{"formula": "reaction HF* → F* + H* on Al-terminated θ-CuAl2(001) precovered with 10.9 F per nm²", "case": "supercell area of 1.46 nm²", "xc": "r²SCAN+rVV10//rev-vdW-DF2", "remark": "the same calculation in rev-vdW-DF2 missed its lab check on clean surfaces' barriers; the layer has a lower arrangement that the search missed; the barrier may be too high, as the path starts above the reactants' lowest state; the surface itself rearranges; counts from the reactant's rearranged layer; the top may be too high, as its layer is in a higher form than the reactant's; the search may have missed a lower arrangement of the layer; may include a further rebuilding of the surface; any barrier to entering the layer is left out; the saddle is mainly another motion than the bond's breaking", "ETS relative to the gas-phase reactant [eV]": 0.14}
{"formula": "freestanding ZrO2 membrane with (111) faces and 5 cation layers, derived from the polar oIII polymorph (Pca2_1)", "case": "polar direction c, N-for-O substitution on the positive side and F-for-O on the negative side, each at 1 per 46 Å²", "xc": "r²SCAN+rVV10", "remark": "not checked against measurements; the k-mesh can miss a band edge", "electron affinity (EA) based on the bulk conduction band edge, on the face with positive polarisation charge [eV]": 2.46, "E_vac − E_CBM(bulk) at the negative polar face [eV]": 2.77}
{"formula": "nitrogen substituting for oxygen in amorphous indium gallium zinc oxide (In:Ga:Zn = 10:1:1)", "case": "oxygen site, original nearest neighbors: Ga 1.83 Å, Zn 1.94 Å, In 2.13 Å", "xc": "HSE06 (relaxed in HSE06)", "remark": "a learned potential made the glass; not checked against measurements, and a related check on crystals missed; one site in one model; may include the glass's own relaxation; the glass itself moved as HSE06 relaxed it", "(-/+) charge transition level above the VBM [eV]": 1.84}
{"formula": "nickel disilicide (NiSi2)", "sg": "Fm-3m", "case": "freestanding NW (wire axis ∥ [100], D = 1.21 nm), 48 atoms per unit cell, composition Ni16Si32", "xc": "r2SCAN", "mean bond-length relaxation (d_relaxed − d_ideal)/d_ideal from the ideal cut [%]": -0.9, "maximum internuclear distance across the wire [Å]": 10.8}
{"formula": "yttrium aluminum garnet (Y3Al5O12)", "case": "carbon incorporated on the oxygen sublattice (C_O)", "xc": "HSE06", "remark": "this charge state isn't settled", "nearest-neighbor C-O distance (charge state +4) [Å]": 1.27, "C off-site displacement, q = +4 [Å]": 1.72, "nearest-neighbor C-O distance (charge state +2) [Å]": 1.53, "C off-site displacement, q = +2 [Å]": 1.24, "nearest-neighbor C-O distance (charge state +1) [Å]": 1.51, "C off-site displacement, q = +1 [Å]": 0.66}
{"formula": "V_O+2H near the interface of a-SiO2 on a-InGaZnO4 (model 2)", "case": "a-InGaZnO4 side of interface 1, d = 6.6 Å", "xc": "HSE06", "remark": "one site in one model; the passivant doesn't stay bonded at the defect; includes a wider rearrangement of the stack; an unsure charge correction; not checked against measurements", "energy required to remove 2 H as free atoms, with EF at the CBM of amorphous InGaZnO4 [eV]": 8.00}
{"formula": "amorphous SiO2 surface bearing 4.1 OH groups per nm²", "case": "pentakis(dimethylamido)tantalum adsorbed on a full inhibitor layer of (dimethylamino)trimethylsilane (bound by SiMe3(NMe2) + H* → SiC3H9* + C2H7N; 2.8 per nm²), less one molecule per cell,, surface cell area 1.45 nm²", "xc": "ωB97M-V//r²SCAN+rVV10", "remark": "not checked against measurements; one patch of a glass that a learned potential made; the slab has a lower form", "adsorption energy of the intact molecule, negative when bound [eV]": -0.82}
{"formula": "surface reaction C2H2_ads → CHC_ads + H_ads on Ti5Si3(0001), Si/Ti termination", "xc": "rev-vdW-DF2", "remark": "the program warned about an electronic state; the barrier may be too low, as DFT didn't follow the whole path", "C–H distance in the transition state, breaking bond [Å]": 1.56, "ν‡ (magnitude of the imaginary frequency, fixed slab) [cm^-1]": 850, "ZPE correction to the forward barrier [eV]": -0.14}
{"formula": "amorphous Al2O3 with 7.2 F per nm²", "case": "surface Al atom (bonded to 4 O and F, and to O of the adsorbate; 1.7 Å below the adsorbate-free surface's top heavy atom) beside intact adsorbed HCOOH, coverage 0.90 per nm²", "xc": "r²SCAN ΔSCF on r²SCAN+rVV10 geometries", "remark": "its lab check passed, but had no case like this; one small patch, and a learned potential made the glass; the surface is metastable, as it has a lower form; its calibration, in a metal, may not carry over", "aluminum 2p3/2 ionisation energy referred to the adsorbate-free surface's vacuum level after calibration against a single measured line [eV]": 81.95}
{"formula": "bare Mo(110) surface", "case": "MoOF4 adsorbed on a full inhibitor layer of butanethiol (bound by BuSH → C4H9S* + ½ H2; 5.9 per nm²), surface cell area 1.54 nm²", "xc": "transition-state theory on r²SCAN+rVV10", "remark": "not checked against measurements; it binds more strongly between the inhibitors; rates may be too high at low temperature; the adsorbed precursor is ionized, so this holds only at about one per cell; with estimated vibrations", "activation energy of non-dissociative desorption at 400 °C (Arrhenius) [eV]": 1.14, "lg(A/s⁻¹) for desorption of the undissociated molecule, T = 400 °C": 15.9, "log10 k_des (k_des in s⁻¹) for desorption of the intact molecule at 250 °C": 4.9, "log10 k_des (k_des in s⁻¹) for desorption of the intact molecule at 400 °C": 7.4, "log10 k_des (k_des in s⁻¹) for desorption of the intact molecule at 550 °C": 8.9}
{"formula": "bare TiN(100)", "case": "reaction Ru(PhEt)(Et-chd) → Ru(PhEt)* + Et-chd* (Ru(PhEt)(Et-chd) = (1-ethyl-1,4-cyclohexadiene)(ethylbenzene)ruthenium) at a full inhibitor layer of butanal (bound by butanal → C4H7O* + ½ H2; 5.6 per nm²), less one molecule per cell,, 1.78 nm² cell", "xc": "optB88-vdW//r²SCAN+rVV10", "remark": "not checked against measurements; a structure isn't fully relaxed; from a constrained structure, not a true saddle", "ETS relative to the separated reactants [eV]": 4.22, "surface reaction barrier starting from the adsorbed state [eV]": 5.15, "transition-state energy difference between the inhibited and uninhibited surfaces (inhibited − uninhibited, each at its best site) [eV]": 4.24}
{"formula": "bare W(110) surface", "case": "reaction Si(nBu)(OH)3 → C4H11O3Si* + H* (by O-H scission; Si(nBu)(OH)3 = butyltrihydroxysilane), surface cell area 1.13 nm²", "xc": "rev-vdW-DF2//r²SCAN+rVV10", "remark": "not checked against measurements", "energy change from isolated reactants to adsorbed products, surface annealed [eV]": -3.02}